Calculations on Sn5Te [C2/m] with PBEsol yield an E_f of 0.0 eV atom⁻¹.
With LDA, we obtain for La₄O₄TeS [Cmmm] an E_f of -3.3 eV atom⁻¹.
With HSE06, we obtain for Al₆InP₆As [R3m] an E_f of -0.6 eV atom⁻¹.
With MS2, we obtain for GaZnMg₂Sr [I4mm] an E_f of -0.2 eV atom⁻¹.
Calculations on WNbS₃Se [P3m1] with LDA (remark: doubtful: it includes the strain energy of another functional's geometry) yield an E_f of -1.0 eV atom⁻¹.
With HSE06, we obtain for Cu₄ZrMg [F-43m] an E_f of -0.1 eV atom⁻¹.
With LDA, we obtain for TiZrN₂ [P-6m2] an E_f of -2.1 eV atom⁻¹.
With SevenNet-0 (machine-learned potential), we obtain for Ca2GeO4 [Pbam] an E_f of -2.5 eV atom⁻¹.
With rVV10, we obtain for HgLiCl₃ [C2/m] an E_f of -1.2 eV atom⁻¹.
Calculations on NbTaSiGe [Pmm2] with PBEsol yield an E_f of -0.3 eV atom⁻¹.
With r2SCAN, we obtain for Pb₄S₃O₅ [P1] an E_f of -0.5 eV atom⁻¹.
Calculations on W₂VTiN₂ [Imm2] with vdW-DF3-opt2 yield an E_f of -0.8 eV atom⁻¹.
With PBEsol, we obtain for Ta2Ti4C3N3 [P3m1] an E_f of -1.2 eV atom⁻¹.
With PBEsol, we obtain for CsKAg2Te2 [P-3m1] an E_f of -0.6 eV atom⁻¹.
Calculations on TaNi6Al [P4/mmm] with MACE-MPA-0 (machine-learned potential) yield an E_f of -0.4 eV atom⁻¹.
Calculations on CrB-type niobium monoboride [Cmcm] with PBEsol yield an E_f of -0.8 eV atom⁻¹.
With LDA, we obtain for CuAgHgSnSe2Te2 [C2] (remark: doubtful: it includes the strain energy of another functional's geometry) an E_f of -0.1 eV atom⁻¹.
Calculations on Al₄PbSb₄S [R3m] with WC yield an E_f of -0.2 eV atom⁻¹.
Calculations on MoZrN [P31m] with PBEsol yield an E_f of -1.0 eV atom⁻¹.
With r2SCAN, we obtain for MgCu2PbTe4 [I-42m] an E_f of -0.3 eV atom⁻¹.
Calculations on Hf₃S₃SeTe₂ [P31m] with r2SCAN+D3(BJ) yield an E_f of -1.5 eV atom⁻¹.
With PET-MAD-S 1.6 (machine-learned potential), we obtain for MgZn3Se3Te [P3m1] an E_f of -0.9 eV atom⁻¹.
With r2SCAN, we obtain for Hg₂CdMgTe₄ [P3m1] an E_f of -0.5 eV atom⁻¹.
Calculations on CdPd₂La [R-3m] with r2SCAN yield an E_f of -0.7 eV atom⁻¹.